Calculated properties

We ran HSE06 on Y on Al's site next to interstitial H in wurtzite AlN (P63mc) (charge 0, spin 1/2, about Cs symmetry, nucleus: Al with 4 N at 1.87 to 1.89 Å, 4.08 Å from the atom with the most spin) (remark: this charge is never the stable one) and found that its quadrupole coupling constant CQ(²⁷Al) is -1.81 MHz, its quadrupole asymmetry parameter is 0.12, its Voronoi atomic spin population ρ is 0.006 electrons, its local s-channel spin population (PAW-sphere projection) is 0.002 electrons, its p-orbital spin population in the atom's PAW sphere is 0.003 electrons and its d-projected spin magnetization within the atom's PAW sphere is 0.001 electrons.
We ran HSE06 on a carbon-for-boron substitution in boron nitride (F-43m) (spin-polarized, total moment 0 μB at charge state +1 and 1 μB at charge state 0) (remark: one charge is never the lowest (negative U); such values missed their lab check) and found that its relaxation energy in charge state +1, from the equilibrium geometry of charge state 0 is 2.08 eV, its electron–phonon coupling strength (Huang–Rhys factor) in charge state +1, from the geometry of charge state 0 is 19, its effective vibrational energy ħΩ of the charge +1 state along the +1/0 configuration coordinate is 108 meV, its effective vibrational energy ħΩ of the charge 0 state along the +1/0 configuration coordinate is 81 meV and its emission FWHM at 0 K for hole capture in charge state 0 is 0.79 eV.
When an In atom (neighbours O at 2.05, 2.06, 2.06, 2.27 and 2.57 Å; H at 2.20 Å; nearest metal Ga at 3.18 Å; 2.2 Å from the defect) at an O vacancy holding one H (charge 0; as H on metal; the missing O was bonded to 1 In and 2 Ga; nearest metals Ga at 1.7 Å, Ga at 1.9 Å, In at 2.4 Å, Ga at 3.4 Å and Zn at 3.5 Å) in amorphous indium gallium zinc oxide with an atomic ratio of In:Ga:Zn = 1:4:1 is calculated with r²SCAN (remark: a learned potential made the glass; it may ionize in a larger cell; this form is never the stable one in HSE06), the l = 0 component of the spin population in the atom's PAW augmentation sphere is 0.009 electrons, the p-orbital spin population in the atom's PAW sphere is 0.009 electrons and the local d spin magnetization in the PAW sphere is 0.003 electrons.
When the gas-phase abstraction Ir(EtCp)(CO)2 + O → Ir(cyclo[C(CHCH3)CHCHCHCH])(CO)2 + OH is calculated with ωB97M-V//ωB97X-D3(BJ) (remark: this method missed its lab check on transition metals' reaction enthalpies), the ΔHr(T = 298 K) is -57.1 kJ mol⁻¹, the Gibbs free energy of reaction at 100 °C and 1 bar is -71.4 kJ mol⁻¹, the Gibbs free energy of reaction at 200 °C and 1 bar is -75.3 kJ mol⁻¹, the Gibbs free energy of reaction at 300 °C and 1 bar is -79.4 kJ mol⁻¹ and the Gibbs free energy of reaction at 400 °C and 1 bar is -83.4 kJ mol⁻¹.
When a niobium-for-silicon substitution in beta-trisilicon tetranitride (charge 0, spin 1/2, about Cs symmetry, nucleus: Nb with 5 N at 1.94 to 2.76 Å, part of the defect and with the most spin) is calculated with PBEsol on HSE06 geometries (remark: not checked against measurements), the ⁹³Nb NQCC is -61.2 MHz.
When an ordered monolayer of the carboxylic acid C8H8O2 (R-COOH → RCOO* + ½ H2, R = benzyl) on clean Rh(111) (surface density 4.02 molecules per nm², 2 in each cell) is calculated with optB88-vdW on rev-vdW-DF2 geometries (remark: not checked against measurements), the ΔE_rxn per molecule (vs uncoated surface + gas, negative if favourable) is -1.62 eV.
We ran r2SCAN-D4//ωB97X-D3(BJ) on the gas-phase dissociation PMe2(OiPr) → PMe2 + OiPr (remark: not checked against measurements) and found that its bond cleavage energy at 0 K is 3.38 eV.
We ran HISS on interstitial O near the interface of HfO2/SiO2 on Si(001) (0.8 Å into the Si from interface 1, the upper (001) face of Si against SiO2, bonded to 2 Si at charge 0, bonded to 2 Si at charge -2) (remark: one site in one model; the defect moves or rebonds away from this site; not converged with the cell's size; its depth differs with its charge; the same calculation in HSE06 missed its lab check) and found that its U_eff (q = -1) is -9.53 eV.
We ran LAK on r2SCAN geometries on an O atom (bonded to 1 In and 2 Ga; 2.89 Å from the defect) at interstitial H (charge -1; as a hydroxyl; nearest metals Ga at 2.5 Å, In at 2.6 Å, Ga at 2.8 Å, In at 2.9 Å and Ga at 2.9 Å) in a-InGaO (In:Ga = 1:2) (remark: such values missed their lab check; a learned potential made the glass; metals trap two of the electrons, and in HSE06 such forms are almost never as stable as charge +1; includes a lasting rearrangement of the glass) and found that its ¹⁷O quadrupolar coupling constant C_Q is 4.97 MHz.
When gaseous AsH2(NH2) (name: aminoarsine) is calculated with binary-encounter-Bethe (BEB) theory on G0W0 levels//ωB97X-D3(BJ) (remark: not checked against measurements), the electron-impact TICS at 12 eV is 0.572 Å², the electron-impact TICS at 15 eV is 1.63 Å², the electron-impact TICS at 20 eV is 3.43 Å², the electron-impact TICS at 30 eV is 5.86 Å², the electron-impact TICS at 50 eV is 7.56 Å² and the electron-impact TICS at 70 eV is 7.74 Å².
When the etch step (*Ge)(*Si)GeCl2 + Cl(g) → (*Si)GeCl3 + *Ge• (Cl• breaking the Ge-Ge back bond; once the site has reacted with 1 Cl2) on Si0.5Ge0.5(100)-(2×1), with one Cl on each dimer atom (at a site where one Ge atom starts bonded to Cl at 2.18, Cl at 2.27, Si at 2.44, Ge at 2.53 Å, 1.22 nm² cell) is calculated with r2SCAN+rVV10 (remark: this method missed its lab check on barriers; includes the strain of a crowded layer; one random arrangement of the alloy; semilocal DFT tends to lower or remove radicals' barriers; the saddle may be that of another motion), the activation energy from the adsorbed state is 0.11 eV and the reverse activation energy is 1.77 eV.
When GaN (P63mc) with Sn on 1.39% of the N sites (6.1×10²⁰ cm⁻³) (periodic array of neutral dopants, at the undoped r2SCAN lattice, no spin-orbit coupling) is calculated with LAK on r2SCAN geometries (remark: not checked against measurements), the calculated ε̄_p(maj) − EV of the in-gap Sn p level, majority spin is 1.23 eV, the calculated bottom of the majority-spin Sn p level in the gap above the valence band edge is 1.14 eV, the calculated upper edge of the majority-spin Sn p in-gap level relative to the VBM is 1.29 eV, the filling fraction of the majority-spin Sn p impurity level within the gap is 100 % and the on-site Sn contribution to the majority-channel Sn p state in the forbidden gap is 34 %.
When a rhodium-for-hafnium substitution in CdI2-type hafnium(IV) sulfide is calculated with DD-RSH-CAM (remark: this charge state isn't settled), the d_min(Rh–S), q = +1 is 2.34 angstrom, the Rh dopant offset from the lattice site at q = +1 is 0.45 angstrom, the d_min(Rh–S), q = -1 is 2.43 angstrom and the Rh dopant offset from the lattice site at q = -1 is 0.00 angstrom.
We ran r²SCAN on an O atom (bonded to 3 In and 1 Zn; to 3 In and 2 Zn without the defect; 2.86 Å from the defect) at an O vacancy holding one H (charge -1; as H on metal; the missing O was bonded to 3 In and 2 Zn; nearest metals In at 1.8 Å, Zn at 2.1 Å, In at 2.3 Å, In at 2.8 Å and Zn at 2.9 Å) in a-InZnO (In:Zn = 1:2) (remark: not checked against measurements; a learned potential made the glass; it may ionize in a larger cell; metals trap two of the electrons, and in HSE06 such forms are almost never as stable as charge +1; without the cell's charged background, about 0.2 eV higher per unit of positive charge; with the core hole its sign may differ) and found that its O 1s BE shift (initial state only) vs. mean O BE of the defect-free film is 0.08 eV and its defect-induced initial-state shift in the O 1s binding energy of the same atom is 0.13 eV.
When Ni(Me-amd)2 adsorbed on Ni/Si-terminated NiSi(111) precovered with 3.9 I per nm² (1.54 nm² cell, Me-amd: N,N'-dimethylacetamidinate) is calculated with rev-vdW-DF2 (remark: the surface itself rearranges; the layer rearranges into a higher form than its reference, and a lower one may exist; an adsorbed state may be short-lived; it may split as it lands), the net Bader charge of the adsorbate is -1.37 e, the Δφ on adsorption is -1.09 eV and the highest harmonic vibrational frequency of the adsorbate is 3075 1/cm.
We ran PBEsol on HSE06 geometries on interstitial Ag in wurtzite GaN (P63mc) (charge +2, spin 1/2, about Cs symmetry, nucleus: Ga with 4 N at 1.94 to 1.96 Å, 2.68 Å from the atom with the most spin) (remark: the isotropic part lacks core polarization) and found that its gallium-69 contact hyperfine constant is -14.0 MHz and its dipolar hyperfine coupling T(⁶⁹Ga) (A∥ = A_iso + 2T) is 0.46 MHz.
We ran RPBE//rev-vdW-DF2 on the reaction Ti(N(CH3)2)3(Cp)* → Ti(N(CH3)2)2(Cp)* + N(CH3)2* on Si-terminated C54-TiSi2(111) precovered with 8.8 Cl per nm² (1.82 nm² cell) (remark: the surface itself rearranges; counts from the reactant's rearranged layer; the top may be too high, as its layer is in a higher form than the reactant's; may include a further rebuilding of the surface; any barrier to entering the layer is left out) and found that its transition-state energy referenced to the vapor-phase reactant is 2.87 eV.
We ran r²SCAN on S on Te's site at the perfect screw dislocation in ZnTe (F-43m) (Burgers vector 1/2⟨110⟩, line along ⟨110⟩, lowest core structure found, one defect per 17.3 Å of line) and found that its S nearest-neighbour distance at the dislocation core (q = 0) is 2.22 angstrom, its net atomic charge of S at the dislocation core from Löwdin population analysis, charge state 0 is -1.08 e, its distance from the dislocation core center to the most stable site, q = 0 is 1.2 angstrom and its excess Voronoi volume, in the undecorated dislocation core, of the lowest-energy site for defect charge 0 is 9.9 %.
When an O atom (of a hydroxyl; neighbours Zn at 1.96 Å (which has 4 O), In at 2.21 Å (6 O), In at 2.39 Å (6 O); H at 1.009 Å; 1.01 Å from the defect) at interstitial H (charge +1; as a hydroxyl; nearest metals Zn at 2.4 Å, In at 2.6 Å, In at 2.7 Å, In at 2.8 Å and Zn at 2.8 Å) in a-InZnO (In:Zn = 5:1) (spectral broadening 1 eV, measured ZnO peak used as the energy calibration standard) is calculated with r2SCAN with half a core hole (remark: not checked against measurements; a learned potential made the glass), the absolute height of the 1st of 3 peaks in the oxygen K-edge absorption spectrum is 0.62 Mb, the σ_peak (O K-edge, 2nd of 3 peaks) is 1.41 Mb and the O K-edge XAS peak height (absolute cross section, 3rd of 3 peaks) is 1.12 Mb.
When the reaction Si-CH3 + H2S → Si-SH + CH4 of one molecule with one Si-CH3 bond in Si40C44H60 model of a-SiC:H at 42 at% H (lowest obtained in a survey of bonds of the same type) is calculated with r2SCAN+rVV10 (remark: this method missed its lab check on reaction energies; the glass is a bond-switching model), the final-state energy relative to the free reactant molecule and pristine glass (by-product in the gas phase, negative if exoergic) is -0.96 eV.
We ran PBEsol + non-self-consistent spin-orbit coupling on rescaled r2SCAN geometries on diplatinum silicide (I4/mmm) (remark: not checked against measurements) and found that its area-normalized bulk ballistic conductance G_bal/A along [1-10] at 300 K is 0.515 ×10¹⁵ S/m².
When Ir(MeCp)(cod) adsorbed on Ir(211) precovered with 5.5 H per nm² (1.82 nm² cell, cod: 1,5-cyclooctadiene) is calculated with r2SCAN+rVV10//rev-vdW-DF2 (remark: the same calculation in rev-vdW-DF2 missed its lab check on clean surfaces; an adsorbate's ring lies on the surface, and has nearly left its metal), the adsorption energy ΔE_ads (exothermic negative) is -3.71 eV.
We ran r²SCAN on wurtzite GaN with 16.7% Ca and 16.7% Hf on the cation sublattice (biaxially strained (-2%) (0001) film, single Ga32Ca8Hf8N48 SQS, coherent polarization reversal through the layered hexagonal phase) (remark: the same calculation in r2SCAN+rVV10 missed its lab check; real films switch at far lower fields) and found that its forward-switching intrinsic Ec, from the steepest gradient of the energy–polarization path is 33.5 MV/cm and its intrinsic coercive field from the maximum slope of the switching path, backward is 38.5 MV/cm.
We ran PBEsol on r2SCAN geometries on Pd migration by the vacancy mechanism in RhAl (Pm-3m) (on Rh's site, paired with a vacancy of Rh) (remark: not checked against measurements; an upper bound; activation energies built on it missed their lab check) and found that its migration energy for three-dimensional diffusion is 3.51 eV and its highest saddle-point energy for solute jumps, relative to the most stable solute–vacancy pair is 2.82 eV.